ferroelectric Pca2_1 ZrO₂(111) film sandwiched between Ru(0001) electrodes under short-circuit conditions, 6 cation planes thick, hcp Ru strained to fit the film, abrupt single-domain model, polarization counted from cubic fluorite, with 1/2 O added for each outermost cation at its top interface, polarized away from the top interface; PBEsol on r2SCAN+rVV10 geometries (remark: not checked against measurements); out-of-plane electric field in the film (negative if it opposes the polarization) -1.2 MV/cm
metal-ferroelectric-metal stack of (111)-oriented Pca2_1 Hf₀.₅Zr₀.₅O₂ and Rh(111) electrodes at zero bias, 6 cation planes thick, ordered alloy, fcc Rh strained to fit the film, abrupt single-domain model, polarization counted from cubic fluorite, with 1/2 O removed and 1/2 F added for each outermost cation at its top interface, polarized away from the top interface; PBEsol on r2SCAN+rVV10 geometries (remark: not checked against measurements); out-of-plane electric field in the film (negative if it opposes the polarization) 2.6 MV/cm
shorted metal-ferroelectric-metal structure of Pca2_1 Hf₀.₅Zr₀.₅O₂(001) with Ti-terminated TiN(111) as top and bottom electrodes, 8 cation planes thick, ordered alloy, rock-salt TiN strained to fit the film, abrupt single-domain model, polarization counted from cubic fluorite, with Ta in place of all the outermost cations and 1/2 O added for each outermost cation at its top interface, polarized toward the top interface; PBEsol on r2SCAN+rVV10 geometries (remark: not checked against measurements); out-of-plane electric field in the film (negative if it opposes the polarization) 1.2 MV/cm
ferroelectric Pca2_1 ZrO₂(001) film sandwiched between W(110) electrodes under short-circuit conditions, 10 cation monolayers, bcc tungsten epitaxially strained to the film, atomically sharp interfaces, single domain, P measured from cubic fluorite; r2SCAN+rVV10 (remark: not checked against measurements); out-of-plane electric field in the film (negative if it opposes the polarization) 1.3 MV/cm
w-Al₀.₆₇Sc₀.₃₃N(0001) capacitor (Pt(111) electrodes, shorted, V = 0), 8 cation planes thick, ordered alloy with zigzag chains of the rarer cation, fcc Pt strained to fit the film, single domain, with 1/3 F added for each outermost cation at its top interface, polarized toward the top interface; RPBE on r2SCAN+rVV10 geometries (remark: not checked against measurements); out-of-plane electric field in the film (negative if it opposes the polarization) -4.2 MV/cm
shorted metal-ferroelectric-metal structure of Pca2_1 ZrO₂(001) with Ti-terminated TiN(111) as top and bottom electrodes, 8 cation planes thick, rock-salt TiN strained to fit the film, abrupt single-domain model, polarization counted from cubic fluorite, with 1 O removed for each outermost cation at its top interface, polarized away from the top interface; RPBE on r2SCAN+rVV10 geometries (remark: not checked against measurements; a band edge is near the Fermi level in r2SCAN+rVV10, so carriers may spill into the film); out-of-plane electric field in the film (negative if it opposes the polarization) -4.1 MV/cm
ferroelectric Pca2_1 Hf₀.₅Zr₀.₅O₂(001) film sandwiched between Pd(110) electrodes under short-circuit conditions, 8 cation layers thick, ordered alloy, fcc Pd strained to match the film, abrupt interfaces, single domain, polarization relative to cubic fluorite; TASK on r2SCAN+rVV10 geometries (remark: not checked against measurements; an electrode reconstructed); out-of-plane electric field in the film (negative if it opposes the polarization) 2.8 MV/cm
a shorted capacitor of tetragonal (P4mm) BaTiO3 (001) on SrO-ended SrRuO3(001) and under Ag(001), 17 cation planes thick, ending in TiO2, cubic perovskite SrRuO3 and fcc Ag strained to fit the film, abrupt single-domain model, polarized away from the top interface; RPBE on r2SCAN+rVV10 geometries (remark: not checked against measurements; sensitive to spin; carriers spilled into the film in r2SCAN+rVV10, so barriers and fields reflect a pinned band edge, not the interface); out-of-plane electric field in the film (negative if it opposes the polarization) 0.3 MV/cm
short-circuited Re(0001)/wurtzite ZnO(0001)/Re(0001) capacitor, film 8 cation planes thick, hcp Re electrodes strained to fit it, single polarization domain; RPBE on r2SCAN+rVV10 geometries (remark: not checked against measurements; an interface reacted; a band edge is near the Fermi level in r2SCAN+rVV10, so carriers may spill into the film); out-of-plane electric field in the film (negative if it opposes the polarization) 4.2 MV/cm
shorted metal-ferroelectric-metal structure of Pca2_1 Hf₀.₅Zr₀.₅O₂(001) with Ta-terminated TaN(111) as top and bottom electrodes, 8 cation planes thick, ordered alloy, rock-salt TaN strained to fit the film, abrupt single-domain model, polarization counted from cubic fluorite, with 1/2 O added and 1/2 H added for each outermost cation at its top interface, polarized toward the top interface; r2SCAN+rVV10 (remark: not checked against measurements; an electrode reconstructed); out-of-plane electric field in the film (negative if it opposes the polarization) 1.8 MV/cm
shorted metal-ferroelectric-metal structure of Pca2_1 HfO₂(001) with N-terminated WN(0001) as top and bottom electrodes, 8 cation layers thick, NiAs-type WN strained to match the film, abrupt interfaces, single domain, polarization referenced to cubic fluorite; r2SCAN+rVV10 (remark: not checked against measurements; the electrode is strained by up to 6.7%; an electrode reconstructed); out-of-plane electric field in the film (negative if it opposes the polarization) 18.6 MV/cm
metal-ferroelectric-metal stack of (111)-oriented Pca2_1 Hf₀.₅Zr₀.₅O₂ and Ir(111) electrodes at zero bias, 6 cation planes thick, ordered alloy, fcc Ir strained to fit the film, abrupt single-domain model, polarization counted from cubic fluorite, with 1/2 O removed and 1/2 N added for each outermost cation at its top interface, polarized toward the top interface; PBEsol on r2SCAN+rVV10 geometries (remark: not checked against measurements); out-of-plane electric field in the film (negative if it opposes the polarization) -2.1 MV/cm